Calculated properties

When neutral interstitial In in Ba1 Cr1 F6 In1 [P3m1] (54 atoms per supercell) is calculated with r²SCAN+rVV10, the total magnetization of the cell is 19 μB and the max. atomic spin moment ms is 3.076 μB.

When In5 N4 P1(11-20) surface [R3m] (3.6 Å thin film) is calculated with HSE12, the ionisation energy is 6.1 eV.